Task: estimate the HSE06 result for F interstitial in 2:3:1 (In:Ga:Zn) amorphous In-Ga-Zn oxide (site occupied as fluoride at defect charge -1, F shared by two In cations 2.22 and 2.29 Å away, electron chemical potential at the CBM, ½F2 reference state) (remark: a learned potential made the glass; not checked against measurements; one site in one model).
Answer: formation energy in charge state -1 -3.56 eV

Task: estimate the r²SCAN+rVV10 result for the reaction [C12H28NSi]* + Hf(NMe2)4 → NMe2* + [C12H28NSi]Hf(NMe2)3* (Hf(NMe2)4 = tetrakis(dimethylamido)hafnium) at a full inhibitor layer of (dimethylamino)dimethyl(octyl)silane (bound by SiMe2(nOct)(NMe2) → SiC12H28N* + ½ H2; 1.3 per nm²) on Cu (111), bare (cell footprint 1.48 nm²) (remark: not checked against measurements; an unconfirmed saddle).
Answer: TS energy relative to separated reactants 1.11 eV and activation barrier from the adsorbed state 1.87 eV

Q: What does r²SCAN+rVV10//rev-vdW-DF2 give for the reaction MoO2(CH3)I* + H* → MoO2I* + CH4* on Mo(321) (remark: this method puts whole depositions too far uphill)?
A: The reaction energy with each species adsorbed separately is 0.69 eV.

Task: estimate the r²SCAN+rVV10 result for tetragonal (P42/nmc) Hf0.5Zr0.5O2 with Sc on 6.25% of the cation sites and compensating vacancies on 1.56% of the O sites (clamped to the polar phase's (111) plane at -3% biaxial strain, in its own lowest orientation, one quasi-random Hf15Zr15Sc2O63 cell) (remark: not checked against measurements; the tetragonal cell is distorted, and is tetragonal only on average).
Answer: mean high-frequency relative permittivity 4.74

Q: What does r2SCAN give for low-density amorphous InGaZnO4 (4.75 g/cm³) with one O atom replaced by N (remark: a learned potential made the glass; not checked against measurements, and a related check on crystals missed)?
A: The standard deviation of the ε(+1/-1) transition level across defect sites is 0.18 eV and the site-to-site spread (1σ) in the (+1/-1) defect level position above Ev is 0.27 eV.

Q: What does r²SCAN+rVV10 on rev-vdW-DF2 geometries give for an ordered monolayer of the silanetriol C12H12O3Si (O-H* + R-Si(OH)3 → O-Si(OH)2R* + H2O, R = biphenyl-4-yl) on silanol-terminated (101) alpha-cristobalite SiO2 with 4.9 Q³ Si-OH sites per nm² (4.9 molecules/nm², 2 per cell) (remark: not checked against measurements; the silanes aren't cross-linked; includes a rearrangement of the surface)?
A: The grafting energy per molecule from the vapour onto the ungrafted surface (favourable when negative) is -1.17 eV.

Q: What does r2SCAN give for a free-standing 0.51 nm thick (10-10) film of TaN (tantalum nitride) in P-6m2 (asymmetric slab of 4 atomic layers, Ta-terminated top surface) (remark: this method missed its lab check on elements' work functions)?
A: The average work function of the top and bottom surfaces is 5.62 eV.

Q: What does r²SCAN+rVV10 give for the etch step (*Ge)2(*SiF)GeF + H(g) → (*Ge)(*SiF)GeHF + *Ge• (H• breaking the Ge-Ge back bond) on Si0.5Ge0.5(100)-(2×1) slab with every dimer atom bonded to a single F (simulation cell with a 1.22 nm² cross-section parallel to the surface) (remark: not checked against measurements; its electronic state is in doubt; one random arrangement of the alloy)?
A: The reaction energy with the separated reactants as the zero of energy is -1.20 eV and the E_rxn at the lowest-energy site found, separated reactants → product is -1.33 eV.

Task: estimate the PBE0-D3(BJ)//ωB97X-D3(BJ) result for the gas-phase dissociative ionization e⁻ + nPrNH2 → NH2CH2CH2 + CH3⁺ + 2 e⁻ (parent molecule: propylamine).
Answer: 0 K thermochemical limit for the reaction 13.68 eV

Task: estimate the HSE06 result for the (Sn_Si + v_Si) complex in diamond cubic Si (charge -1, spin 1/2, about C2h symmetry, nucleus: Si with 3 Si at 2.34 to 2.40 Å and 1 Sn at 2.84 Å, with the most spin, mean of 4 alike) (remark: sensitive to the k-mesh).
Answer: site spin magnetisation (Voronoi-cell integration) 0.170 electrons, local s-channel spin population (PAW-sphere projection) 0.017 electrons and local p-channel spin population (PAW-sphere projection) 0.061 electrons

Q: What does r²SCAN+rVV10 give for a Pt atom (bonded to 4 C, and to 2 Si of the surface) of intact adsorbed Pt(MeCp)Me3 on bare C54-TiSi2(001) (coverage 0.64 per nm²) (remark: the thin slab distorts; the surface is metastable, as it has a lower form; partly dissociated, with a bond stretched by over 18%; at best metastable, as a reacted form is lower)?
A: The shortest Pt–C bond is 2.10 Å, the maximum Pt–C bond length is 2.28 Å, the minimum Pt–Si bond distance to the substrate is 2.41 Å, the d_max(Pt–Si) to the surface is 2.42 Å and the z coordinate relative to the highest non-hydrogen atom of the slab without adsorbate is 2.0 Å.

Task: estimate the rev-vdW-DF2 result for the reaction Mo(OH)* + H* → Mo* + H2O* on Si-terminated hexagonal MoSi2(10-11) (remark: the saddle is only one stage's, and another may be higher; DFT didn't follow the whole path).
Answer: dTS(Mo-O), breaking bond 2.13 Å, O-H bond length in the transition state (forming bond) 1.36 Å, ν‡ (magnitude of the imaginary frequency, fixed slab) 1296 cm⁻¹, q_Bader(ads) at the TS -0.10 e and zero-point energy correction to the forward activation energy -0.03 eV